DFT results

Compound	Space group	Method	Remark	Result
germanium–silicon with 10% silicon content, grown at 650 °C and doped with zinc to 10^16.9 atoms/cm³	-	r2SCAN	-	log10 of the free hole concentration p in cm⁻³ 17.77; acceptor ionization energy 0.0285 eV; log10 concentration at the solubility limit (at./cm³) 18.91; thermodynamic supersaturation -0.416 eV
rhombohedral Cs$_{3}$Er$_{2}$Cl$_{9}$	R$\bar{3}$c	r2SCAN+rVV10	4f moments left out	net magnetization 0.00 μB/atom